Formula	Case	Functional	Remark	Normal component of stress at 16.5% extension [GPa]
Σ43 (335)[1-10] symmetric tilt grain boundary in fcc Cu	tension along z (GB normal) at 0 K, ε_xx = ε_yy = 0, 44-site bicrystal, min. width 2.5 Å, inter-GB distance 12 Å, ENCUT = 450 eV, ε_zz referred to the pure bicrystal length, σ_zz > 0 for tension	RPBE	the cell's two boundaries interact	13.6